Simulation summary

Ru₂Al₃ [I4/mmm], random vacancies on the Ru sublattice, 6.0 per 100 lattice sites, or 15% of the Ru sites by PBEsol -> shortest distance from Ru to the nearest Ru 2.90 Å, shortest distance from Ru to the nearest Al 2.44 Å, shortest distance from Al to the nearest Al 2.63 Å